With r2SCAN, we obtain for Y$_3$Mn$_2$Co$_7$ [#166] a relative change in magnetic moment per unit volumetric strain, (dM/M)/(dV/V) of 0.76 and a B of 118 GPa.
Calculations on Ca$_2$Fe$_2$Ge$_2$N [#12] with r2SCAN yield a relative change in magnetic moment per unit volumetric strain, (dM/M)/(dV/V) of 0.72 and a B of 79.4 GPa.
Calculations on MoPt$_{12}$In$_3$ [#123] with r2SCAN yield a relative change in magnetic moment per unit volumetric strain, (dM/M)/(dV/V) of 1.57 and a B of 230 GPa.
Calculations on Cu3CoF8 [P1] with r2SCAN+U yield a relative change in magnetic moment per unit volumetric strain, (dM/M)/(dV/V) of -0.04 and a B of 27.3 GPa.
With r2SCAN, we obtain for Ba$_4$Sr$_2$Au [#12] a relative change in magnetic moment per unit volumetric strain, (dM/M)/(dV/V) of -0.51 and a B of 10.2 GPa.
Calculations on CrFe$_5$Al$_2$ [#139] with r2SCAN yield a relative change in magnetic moment per unit volumetric strain, (dM/M)/(dV/V) of 1.05 and a B of 126 GPa.
Calculations on ordered Y$_3$In$_{0.5}$Al$_{0.5}$ [#123] with r2SCAN yield a relative change in magnetic moment per unit volumetric strain, (dM/M)/(dV/V) of 1.22 and a B of 49.0 GPa.
Calculations on FeNiIrGa [#216] with r2SCAN yield a relative change in magnetic moment per unit volumetric strain, (dM/M)/(dV/V) of 0.69 and a B of 212 GPa.
With r2SCAN, we obtain for Mn$_2$AuSe$_4$ [#227] a relative change in magnetic moment per unit volumetric strain, (dM/M)/(dV/V) of 0.77 and a B of 71.2 GPa.
With r2SCAN, we obtain for YFeC$_2$ [#38] a relative change in magnetic moment per unit volumetric strain, (dM/M)/(dV/V) of 1.39 and a B of 145 GPa.
With r2SCAN, we obtain for MoMn$_2$Ni$_9$ [#123] a relative change in magnetic moment per unit volumetric strain, (dM/M)/(dV/V) of 0.58 and a B of 205 GPa.
Calculations on Ba$_6$In$_2$N [#225] with r2SCAN yield a relative change in magnetic moment per unit volumetric strain, (dM/M)/(dV/V) of 0.17 and a B of 20.2 GPa.